Calculated properties

At the DD-PBE0 on HSE06 geometries level, the V_Ga–H_i complex in IGZO (InGaZnO4) (P2/m) (Ga and Zn ordered in rows, charge -1, spin 1/2, about C1 symmetry, nucleus: In with 6 O at 2.12 to 2.26 Å, 4.76 Å from the atom with the most spin) (remark: this charge is never the stable one; the isotropic part lacks core polarization) shows an isotropic hyperfine coupling constant a_iso for ¹¹⁵In of -12.0 MHz and a ¹¹⁵In dipolar hyperfine coupling T (A∥ = A_iso + 2T) of 0.38 MHz.